crystal, symmetry, case, method, electronic density of states near the Fermi level (within about 0.4 eV) [states/eV per atom], degree of spin polarisation around EF [%]
TiWAl10, P312, +1% biaxial strain in the (0001) plane, HSE06, 0.280, -36.37